First-principles data

InSb-I, Sn(Sb) center, at the defect's most favorable μ limit by r2SCAN+rVV10 with HSE06 band edges → defect formation energy of the 0 charge state for EF at the valence band edge 0.57 eV, defect formation energy of the -1 charge state for EF at the valence band edge 0.64 eV